{"compound": "wolframite-type InVO₄", "space_group": "#13", "method": "TM", "theoretical maximum gap around the Fermi energy [eV]": 1.798, "theoretical energy of the lowest unoccupied state relative to the highest occupied state [eV]": 1.798}
{"compound": "orthorhombic Co₄Pt₃Ni", "space_group": "#71", "method": "DFT-PBEsol", "net spin moment [Bohr magnetons per atom]": 1.12}
{"compound": "monoclinic WHfTe₂S₂", "space_group": "#8", "method": "hybrid DFT (HSE06)", "near-Fermi-level density of states (DOS, window half-width ≈ 0.4 eV) [states/eV per atom]": 0.376}
{"compound": "orthorhombic SrYAgSTe₂", "space_group": "#63", "method": "r2SCAN+D3(BJ)", "hole effective mass (harmonic mean over directions) [mₑ]": 0.352}